{"formula": "CS2Sc3", "sg": "#12", "xc": "r2SCAN", "permittivity at 633 nm (ε1)": 6.6, "permittivity at 633 nm (ε2)": 1.9}